Simulation summary

Q: What does PW91 give for a (100) thin film of P1 W1 (t ≈ 9 Å, outermost P atoms replaced with C)?
A: The vacuum work function is 5.04 eV.

Task: estimate the DFT-PBE result for a (100) thin film of Co1 Ru1 Si2 (t ≈ 9 Å, outermost Ru atoms replaced with Pd).
Answer: vacuum work function 4.58 eV

Task: estimate the DFT-PBEsol result for a phosphorus atom occupying a sulfur lattice site (P_S) (1-fold site) in a sheet of As2 S1 Se2 (x_P = 25%) (remark: doubtful).
Answer: vacuum work function 5.01 eV

Task: estimate the DFT-PBEsol result for a (100) thin film of Ba1 Si1 (t ≈ 8 Å, outermost Ba atoms replaced with Y).
Answer: vacuum work function 3.85 eV

Q: What does DFT-PBEsol give for the (110) surface of ZrTiN2 (space group P4/mmm) (11.1 Å film)?
A: The vacuum work function is 2.33 eV.

Task: estimate the WC result for a (11-20)-oriented N1 Ru2 surface (space group R-3m, #166) (slab thickness = 5.4 Å).
Answer: vacuum work function 5.51 eV

Q: What does DFT (r2SCAN) give for a sheet of NbWS4?
A: The vacuum work function is 6.09 eV.

Q: What does DFT-PBEsol give for a (001)-oriented B20 PtAl surface (slab thickness = 4.9 Å)?
A: The vacuum work function is 4.72 eV.